DFT results

| crystal | symmetry | functional | V/N [A^3/atom] |
|---|---|---|---|
| Ca2NiAg | Pmma | r2SCAN | 24.4 |
| TaW<sub>2</sub> | No. 227 | r2SCAN | 17.3 |